crystal & case & functional & remark & segregation energy from the eighth atomic layer to the top atomic layer (negative if favourable) [eV] & segregation energy from the eighth atomic layer to the second atomic layer (negative if favourable) [eV] & segregation energy from the eighth atomic layer to the third atomic layer (negative if favourable) [eV] & segregation energy from the eighth atomic layer to the fourth atomic layer (negative if favourable) [eV] \\
\hline
(111) face of germanium capped with hydrogen atoms & neutral Si atom on Ge's site, surface cell area 1.25 nm² & RPBE//r2SCAN+rVV10 & r2SCAN+rVV10 missed its lab check & -0.15 & -0.02 & -0.01 & 0.00 \\
H-covered diamond(111) & neutral Ge atom on C's site, 0.88 nm² surface cell & r2SCAN+rVV10 & this method missed its lab check & -2.70 & -1.89 & -0.74 & -0.15 \\